Simulation summary

Q: What does PBE+D3(BJ) give for a sheet of MoSe2 (two layers, turned 180°, Se over a hollow)?
A: The IP is 5.1 eV.

Task: estimate the r2SCAN result for trigonal Zn2TeSe [P3m1].
Answer: average electron effective mass 0.13 m₀

Task: estimate the PBE result for trigonal CdZnTe2 [P3m1] (m/n superlattice, m = 2, n = 2).
Answer: calculated density 5.471 g/cc, average nearest-neighbour interatomic distance 2.743 Å, lattice constant a 4.510 Å, c 14.92 Å, mean nearest-neighbour (NN) distance of zinc for a coordination number of 4 2.722 Å and mean nearest-neighbour (NN) distance of cadmium for a coordination number of 4 2.830 Å

Q: What does PBEsol give for rhombohedral SnTiBiLiO6 [R3] (m/n superlattice, m = 2, n = 2)?
A: The ΔE_f is -2.0 eV per atom.